Simulation summary

r2SCAN+U shifted to the HSE06 gap run on CaInMoF6 [No. 163] finished: onset of direct absorption at 1 per μm = 4.12 eV, theoretical onset above band gap = 0.13 eV, onset of direct absorption at 10 per μm = 4.70 eV, direct absorption at 589 nm = 0.00 per μm, efficiency of an ideal solar cell 0.5 μm thick by direct absorption = 0.0 %